Computed values

At the HSE06 hybrid DFT level, the fluorine-vacancy pair (F(C)–V(Si)) in 4H-SiC (4H polytype, charge -2, spin 1/2, on the hexagonal site of Si and the quasi-cubic site of C, about C1 symmetry, nucleus: C with 3 Si at 1.78 to 1.79 Å, 3.35 Å from the atom with the most spin) shows a principal ¹³C hyperfine value (smallest in size) of 15.3 MHz, a principal ¹³C hyperfine value (middle in size) of 15.5 MHz, a principal ¹³C hyperfine value (largest in size) of 30.8 MHz and a core-polarization part of the isotropic ¹³C hyperfine coupling of -5.33 MHz.
At the HSE06 hybrid DFT level, a divacancy (V2) (V(C)–V(C)) in C (No. 227) (charge +1, spin 1/2, about Cs symmetry, nucleus: C with 3 C at 1.49 to 1.51 Å, 2.64 Å from the atom with the most spin) (remark: may be spin-contaminated) shows a principal ¹³C hyperfine value (smallest in size) of -67.1 MHz, a principal ¹³C hyperfine value (middle in size) of -67.6 MHz, a principal ¹³C hyperfine value (largest in size) of -169 MHz and a core-polarization part of the isotropic ¹³C hyperfine coupling of 40.0 MHz.